Calculated properties

We ran rev-vdW-DF2 on CpH on Cu(111) and found that its nearest-neighbour C_ads–Cu_surf distance is 2.29 Å and its longest C–C bond in the adsorbed species is 1.51 Å.